Calculated properties

## amorphous 1:1:2 indium-gallium-zinc oxide, O atom (bonded to 1 In, 1 Ga and 1 Zn; 2.82 Å from the defect) at an O vacancy holding one H (charge +1; as H on metal; the missing O was bonded to 1 Ga and 3 Zn; nearest metals Zn at 1.8 Å, Zn at 1.8 Å, Zn at 2.2 Å, Ga at 2.7 Å and Zn at 3.3 Å)
r²SCAN results
remark: not checked against measurements; a learned potential made the glass; without the cell's charged background, about 0.2 eV higher per unit of positive charge; with the core hole its sign may differ
initial-state contribution to the O 1s binding energy shift from the average over O atoms in the defect-free film: -0.04 eV
defect-induced initial-state shift in the O 1s binding energy of the same atom: 0.34 eV

## amorphous In-Ga-Zn oxide (In:Ga:Zn = 1:2:1), O atom (bonded to 2 Ga and 1 Zn; 2.79 Å from the defect) at interstitial H (charge +1; as a hydroxyl; nearest metals Zn at 2.4 Å, Ga at 2.5 Å, In at 2.7 Å, Zn at 2.8 Å and Zn at 2.9 Å)
r²SCAN results
remark: not checked against measurements; a learned potential made the glass; without the cell's charged background, about 0.2 eV higher per unit of positive charge; with the core hole its sign may differ
initial-state contribution to the O 1s binding energy shift from the average over O atoms in the defect-free film: 0.13 eV
defect-induced initial-state shift in the O 1s binding energy of the same atom: 0.05 eV

## amorphous 3:1:1 indium-gallium-zinc oxide, O atom (bonded to 2 In and 2 Ga; 3.82 Å from the defect) at interstitial H (charge -1; as a hydroxyl; nearest metals Ga at 2.6 Å, Ga at 2.7 Å, In at 2.7 Å, In at 2.8 Å and In at 3.2 Å)
r²SCAN results
remark: not checked against measurements; a learned potential made the glass; metals trap two of the electrons, and in HSE06 such forms are almost never as stable as charge +1; without the cell's charged background, about 0.2 eV higher per unit of positive charge; with the core hole its sign may differ
initial-state contribution to the O 1s binding energy shift from the average over O atoms in the defect-free film: 0.51 eV
defect-induced initial-state shift in the O 1s binding energy of the same atom: -0.09 eV

## amorphous In-Zn oxide (In:Zn = 1:5), O atom (bonded to 4 Zn; 3.53 Å from the defect) at interstitial H (charge +1; as a hydroxyl; nearest metals In at 2.5 Å, Zn at 2.5 Å, Zn at 2.6 Å, Zn at 2.8 Å and Zn at 2.8 Å)
r²SCAN results
remark: not checked against measurements; a learned potential made the glass; includes a lasting rearrangement of the glass; without the cell's charged background, about 0.2 eV higher per unit of positive charge; with the core hole its sign may differ
initial-state contribution to the O 1s binding energy shift from the average over O atoms in the defect-free film: 0.26 eV
defect-induced initial-state shift in the O 1s binding energy of the same atom: 0.89 eV

## amorphous In-Zn oxide (In:Zn = 2:1), O atom (bonded to 1 In and 2 Zn; 3.90 Å from the defect) at an O vacancy (charge +2; the missing O was bonded to 3 In and 1 Zn; nearest metals In at 2.3 Å, Zn at 2.4 Å, In at 2.7 Å, In at 2.8 Å and In at 3.0 Å)
r²SCAN results
remark: not checked against measurements; a learned potential made the glass; includes a lasting rearrangement of the glass; without the cell's charged background, about 0.2 eV higher per unit of positive charge; with the core hole its sign may differ
initial-state contribution to the O 1s binding energy shift from the average over O atoms in the defect-free film: 0.29 eV
defect-induced initial-state shift in the O 1s binding energy of the same atom: 0.45 eV

## amorphous 2:3:1 indium-gallium-zinc oxide, O atom (bonded to 1 Ga and 3 Zn; 3.02 Å from the defect) at interstitial H (charge -1; as a hydroxyl; nearest metals Zn at 2.3 Å, Zn at 2.4 Å, Ga at 2.5 Å, Ga at 2.6 Å and Zn at 2.7 Å)
r²SCAN results
remark: not checked against measurements; a learned potential made the glass; metals trap two of the electrons, and in HSE06 such forms are almost never as stable as charge +1; without the cell's charged background, about 0.2 eV higher per unit of positive charge; with the core hole its sign may differ
initial-state contribution to the O 1s binding energy shift from the average over O atoms in the defect-free film: 0.08 eV
defect-induced initial-state shift in the O 1s binding energy of the same atom: -0.35 eV

## amorphous gallium zinc oxide with an atomic Ga:Zn ratio of 1:5, O atom (bonded to 4 Zn; 3.93 Å from the defect) at interstitial H (charge +1; as a hydroxyl; nearest metals Zn at 2.4 Å, Ga at 2.5 Å, Zn at 2.6 Å, Ga at 2.6 Å and Zn at 2.8 Å)
r²SCAN results
remark: not checked against measurements; a learned potential made the glass; without the cell's charged background, about 0.2 eV higher per unit of positive charge; with the core hole its sign may differ
initial-state contribution to the O 1s binding energy shift from the average over O atoms in the defect-free film: -0.13 eV
defect-induced initial-state shift in the O 1s binding energy of the same atom: 0.04 eV

## amorphous indium zinc oxide with an atomic In:Zn ratio of 5:1, O atom (bonded to 3 In and 1 Zn; 3.39 Å from the defect) at an O vacancy (charge +2; the missing O was bonded to 3 In; nearest metals In at 2.5 Å, In at 2.6 Å, In at 2.6 Å, In at 3.4 Å and In at 3.4 Å)
r²SCAN results
remark: not checked against measurements; a learned potential made the glass; without the cell's charged background, about 0.2 eV higher per unit of positive charge; with the core hole its sign may differ
initial-state contribution to the O 1s binding energy shift from the average over O atoms in the defect-free film: 0.59 eV
defect-induced initial-state shift in the O 1s binding energy of the same atom: 0.20 eV

## amorphous 3:1:2 indium-gallium-zinc oxide, O atom (bonded to 1 In, 1 Ga and 1 Zn; to 1 In, 1 Ga and 2 Zn without the defect; 4.00 Å from the defect) at interstitial H (charge -1; as a hydroxyl; nearest metals Ga at 2.3 Å, Zn at 2.5 Å, In at 2.6 Å, In at 2.8 Å and Zn at 2.8 Å)
r²SCAN results
remark: not checked against measurements; a learned potential made the glass; it may ionize in a larger cell; metals trap two of the electrons, and in HSE06 such forms are almost never as stable as charge +1; without the cell's charged background, about 0.2 eV higher per unit of positive charge; with the core hole its sign may differ
initial-state contribution to the O 1s binding energy shift from the average over O atoms in the defect-free film: 0.03 eV
defect-induced initial-state shift in the O 1s binding energy of the same atom: -0.23 eV

## amorphous indium gallium oxide with an atomic In:Ga ratio of 1:2, O atom (bonded to 1 In and 2 Ga; 3.81 Å from the defect) at an O vacancy (charge +2; the missing O was bonded to 1 In and 2 Ga; nearest metals Ga at 2.0 Å, Ga at 2.1 Å, In at 2.2 Å, Ga at 3.3 Å and Ga at 3.5 Å)
r²SCAN results
remark: not checked against measurements; a learned potential made the glass; without the cell's charged background, about 0.2 eV higher per unit of positive charge; with the core hole its sign may differ
initial-state contribution to the O 1s binding energy shift from the average over O atoms in the defect-free film: 0.25 eV
defect-induced initial-state shift in the O 1s binding energy of the same atom: 0.46 eV

## amorphous In-Ga-Zn oxide (In:Ga:Zn = 5:1:6), O atom (bonded to 2 In, 1 Ga and 1 Zn; 2.94 Å from the defect) at interstitial H (charge +1; as a hydroxyl; nearest metals In at 2.5 Å, In at 2.6 Å, In at 2.7 Å, Ga at 2.7 Å and Zn at 3.0 Å)
r²SCAN results
remark: not checked against measurements; a learned potential made the glass; without the cell's charged background, about 0.2 eV higher per unit of positive charge; with the core hole its sign may differ
initial-state contribution to the O 1s binding energy shift from the average over O atoms in the defect-free film: 0.04 eV
defect-induced initial-state shift in the O 1s binding energy of the same atom: -0.13 eV

## amorphous Ga-Zn oxide (Ga:Zn = 5:1), O atom (bonded to 3 Ga; 3.02 Å from the defect) at an O vacancy (charge +2; the missing O was bonded to 4 Ga; nearest metals Ga at 2.0 Å, Ga at 2.1 Å, Ga at 2.3 Å, Ga at 2.4 Å and Ga at 3.6 Å)
r²SCAN results
remark: not checked against measurements; a learned potential made the glass; without the cell's charged background, about 0.2 eV higher per unit of positive charge; with the core hole its sign may differ
initial-state contribution to the O 1s binding energy shift from the average over O atoms in the defect-free film: 0.75 eV
defect-induced initial-state shift in the O 1s binding energy of the same atom: 0.27 eV

## amorphous 1:4:1 indium-gallium-zinc oxide, O atom (bonded to 3 Ga; 3.73 Å from the defect) at interstitial H (charge -1; as a hydroxyl; nearest metals Ga at 2.3 Å, Ga at 2.5 Å, Ga at 2.5 Å, Ga at 2.9 Å and In at 3.3 Å)
r²SCAN results
remark: not checked against measurements; a learned potential made the glass; metals trap two of the electrons, and in HSE06 such forms are almost never as stable as charge +1; includes a lasting rearrangement of the glass; without the cell's charged background, about 0.2 eV higher per unit of positive charge; with the core hole its sign may differ
initial-state contribution to the O 1s binding energy shift from the average over O atoms in the defect-free film: 0.77 eV
defect-induced initial-state shift in the O 1s binding energy of the same atom: 0.25 eV

## amorphous indium gallium oxide with an atomic In:Ga ratio of 3:1, O atom (bonded to 4 In; 2.36 Å from the defect) at interstitial H (charge -1; as a hydroxyl; nearest metals Ga at 2.4 Å, In at 2.6 Å, In at 2.7 Å, In at 2.8 Å and In at 2.9 Å)
r²SCAN results
remark: not checked against measurements; a learned potential made the glass; metals trap two of the electrons, and in HSE06 such forms are almost never as stable as charge +1; includes a lasting rearrangement of the glass; without the cell's charged background, about 0.2 eV higher per unit of positive charge; with the core hole its sign may differ
initial-state contribution to the O 1s binding energy shift from the average over O atoms in the defect-free film: 0.01 eV
defect-induced initial-state shift in the O 1s binding energy of the same atom: 0.35 eV

## amorphous gallium zinc oxide with an atomic Ga:Zn ratio of 1:1, O atom (bonded to 2 Ga and 1 Zn; 3.55 Å from the defect) at an O vacancy holding one H (charge +1; as H on metal; the missing O was bonded to 1 Ga and 2 Zn; nearest metals Zn at 1.6 Å, Zn at 1.9 Å, Ga at 2.8 Å, Ga at 3.2 Å and Ga at 3.4 Å)
r²SCAN results
remark: not checked against measurements; a learned potential made the glass; includes a lasting rearrangement of the glass; without the cell's charged background, about 0.2 eV higher per unit of positive charge; with the core hole its sign may differ
initial-state contribution to the O 1s binding energy shift from the average over O atoms in the defect-free film: 0.26 eV
defect-induced initial-state shift in the O 1s binding energy of the same atom: 0.00 eV

## amorphous In-Ga-Zn oxide (In:Ga:Zn = 1:3:6), O atom (bonded to 1 Ga and 2 Zn; 2.94 Å from the defect) at interstitial H (charge +1; as a hydroxyl; nearest metals Zn at 2.4 Å, Zn at 2.4 Å, Zn at 2.5 Å, Ga at 2.6 Å and Zn at 2.6 Å)
r²SCAN results
remark: not checked against measurements; a learned potential made the glass; without the cell's charged background, about 0.2 eV higher per unit of positive charge; with the core hole its sign may differ
initial-state contribution to the O 1s binding energy shift from the average over O atoms in the defect-free film: -0.07 eV
defect-induced initial-state shift in the O 1s binding energy of the same atom: -0.20 eV

## amorphous 2:1:3 indium-gallium-zinc oxide, O atom (bonded to 2 Ga and 1 Zn; 2.98 Å from the defect) at interstitial H (charge +1; as a hydroxyl; nearest metals In at 2.7 Å, In at 2.8 Å, Zn at 2.8 Å, Zn at 2.8 Å and Ga at 3.1 Å)
r²SCAN results
remark: not checked against measurements; a learned potential made the glass; includes a lasting rearrangement of the glass; without the cell's charged background, about 0.2 eV higher per unit of positive charge; with the core hole its sign may differ
initial-state contribution to the O 1s binding energy shift from the average over O atoms in the defect-free film: 0.31 eV
defect-induced initial-state shift in the O 1s binding energy of the same atom: 0.08 eV

## amorphous InGaZnO4, O atom (bonded to 3 In; 3.09 Å from the defect) at an O vacancy holding one H (charge -1; as H on metal; the missing O was bonded to 3 In and 1 Zn; nearest metals In at 1.7 Å, Zn at 1.7 Å, In at 2.1 Å, In at 2.5 Å and Ga at 3.6 Å)
r²SCAN results
remark: not checked against measurements; a learned potential made the glass; it may ionize in a larger cell; metals trap two of the electrons, and in HSE06 such forms are almost never as stable as charge +1; without the cell's charged background, about 0.2 eV higher per unit of positive charge; with the core hole its sign may differ
initial-state contribution to the O 1s binding energy shift from the average over O atoms in the defect-free film: -0.46 eV
defect-induced initial-state shift in the O 1s binding energy of the same atom: -0.04 eV

## amorphous indium zinc oxide with an atomic In:Zn ratio of 1:2, O atom (bonded to 2 In and 2 Zn; 2.54 Å from the defect) at an O vacancy (charge +2; the missing O was bonded to 2 In and 2 Zn; nearest metals Zn at 1.9 Å, In at 1.9 Å, Zn at 2.0 Å, In at 2.5 Å and Zn at 3.0 Å)
r²SCAN results
remark: not checked against measurements; a learned potential made the glass; without the cell's charged background, about 0.2 eV higher per unit of positive charge; with the core hole its sign may differ
initial-state contribution to the O 1s binding energy shift from the average over O atoms in the defect-free film: 0.52 eV
defect-induced initial-state shift in the O 1s binding energy of the same atom: 0.21 eV

## a-Ga2O3, O atom (bonded to 2 Ga; 3.52 Å from the defect) at an O vacancy (charge 0; the missing O was bonded to 3 Ga; nearest metals Ga at 2.1 Å, Ga at 2.1 Å, Ga at 2.3 Å, Ga at 3.0 Å and Ga at 3.2 Å)
r²SCAN results
remark: not checked against measurements; a learned potential made the glass; with the core hole its sign may differ
initial-state contribution to the O 1s binding energy shift from the average over O atoms in the defect-free film: -0.66 eV
defect-induced initial-state shift in the O 1s binding energy of the same atom: -0.29 eV

## amorphous 1:1:4 indium-gallium-zinc oxide, O atom (bonded to 1 In and 3 Zn; 2.97 Å from the defect) at interstitial H (charge -1; as a hydroxyl; nearest metals Zn at 2.5 Å, Zn at 2.7 Å, Zn at 2.8 Å, Zn at 2.8 Å and Ga at 3.0 Å)
r²SCAN results
remark: not checked against measurements; a learned potential made the glass; metals trap two of the electrons, and in HSE06 such forms are almost never as stable as charge +1; without the cell's charged background, about 0.2 eV higher per unit of positive charge; with the core hole its sign may differ
initial-state contribution to the O 1s binding energy shift from the average over O atoms in the defect-free film: 0.17 eV
defect-induced initial-state shift in the O 1s binding energy of the same atom: -0.12 eV

## amorphous Ga-Zn oxide (Ga:Zn = 2:1), O atom (bonded to 2 Ga and 1 Zn; 2.72 Å from the defect) at an O vacancy holding one H (charge +1; as H on metal; the missing O was bonded to 3 Ga; nearest metals Ga at 1.7 Å, Ga at 2.1 Å, Ga at 3.0 Å, Ga at 3.0 Å and Zn at 3.1 Å)
r²SCAN results
remark: not checked against measurements; a learned potential made the glass; without the cell's charged background, about 0.2 eV higher per unit of positive charge; with the core hole its sign may differ
initial-state contribution to the O 1s binding energy shift from the average over O atoms in the defect-free film: 0.07 eV
defect-induced initial-state shift in the O 1s binding energy of the same atom: -0.14 eV

## amorphous 5:1:3 indium-gallium-zinc oxide, O atom (bonded to 1 In and 3 Zn; 3.02 Å from the defect) at an O vacancy (charge +2; the missing O was bonded to 3 In and 1 Zn; nearest metals Zn at 2.1 Å, In at 2.5 Å, In at 2.6 Å, In at 2.8 Å and Zn at 3.1 Å)
r²SCAN results
remark: not checked against measurements; a learned potential made the glass; includes a lasting rearrangement of the glass; without the cell's charged background, about 0.2 eV higher per unit of positive charge; with the core hole its sign may differ
initial-state contribution to the O 1s binding energy shift from the average over O atoms in the defect-free film: 0.25 eV
defect-induced initial-state shift in the O 1s binding energy of the same atom: 0.02 eV

## amorphous 3:2:1 indium-gallium-zinc oxide, O atom (bonded to 2 In and 1 Ga; 3.87 Å from the defect) at an O vacancy (charge 0; the missing O was bonded to 1 In and 2 Ga; nearest metals Ga at 1.5 Å, In at 1.9 Å, Ga at 2.2 Å, Ga at 3.4 Å and Ga at 3.5 Å)
r²SCAN results
remark: not checked against measurements; a learned potential made the glass; with the core hole its sign may differ
initial-state contribution to the O 1s binding energy shift from the average over O atoms in the defect-free film: -0.49 eV
defect-induced initial-state shift in the O 1s binding energy of the same atom: -0.01 eV